{"compound": "methylated amorphous SiO2 (a model of SiOCH), with 2.8 Si-CH3 and 1.4 OH per nm², carrying the product of O-H* + Ru(C6H6)(chd) → O-Ru(C6H6)(chd·H)*", "system": "reaction Ru(C6H6)(chd·H)* + H2 → Ru(chd·H)(H2)* + C6H6 (with further changes of bonds), 1.45 nm² cell, gas at 10 Pa", "method": "transition-state theory on optB88-vdW//r2SCAN+rVV10", "remark": "not checked against measurements; a lower path may exist; one patch of a glass that a learned potential made; the slab may have a lower form", "Arrhenius Ea of the reaction from the adsorbed state at 250 °C [eV]": 1.13, "base-10 logarithm of the unimolecular rate constant from the adsorbed state in s⁻¹ at 250 °C": 1.3, "log10 of the fraction of impinging molecules that react at 250 °C": -11.5}
{"compound": "amorphous Si3N4 with 4.3 NH2 and 4.3 NH per nm²", "system": "reaction Mo(CO)6 → Mo(CO)5* + CO at a full inhibitor layer of butylamine (bound by BuNH2 → C4H11N*; 1.7 per nm²), less one molecule per cell,, 1.16 nm² cell, gas at 10 Pa", "method": "transition-state theory on HSE06-D3(BJ)//r2SCAN+rVV10", "remark": "not checked against measurements; its edge-sharing tetrahedra may be unusually reactive; one patch of a glass that a learned potential made; the slab has a lower form; with estimated vibrations", "Arrhenius Ea of the reaction from the adsorbed state at 250 °C [eV]": 1.20, "base-10 logarithm of the unimolecular rate constant from the adsorbed state in s⁻¹ at 250 °C": 0.7, "log10 of the reverse rate constant in s⁻¹ at 250 °C": 6.5, "log10 of the fraction of impinging molecules that react at 250 °C": -10.1}